crystal & symmetry & case & method & max. atomic spin moment m$_s$ [μ_B] \\
\hline
Zr$_2$Ti$_3$CrN$_6$ & C2/m & - & DFT-HSE06 & 2.587 \\
Bi$_2$Sb$_2$S$_3$Te$_3$ & - & cadmium substituting for bismuth in a sheet, 1 in 4 & r2SCAN+rVV10 & 0.162 \\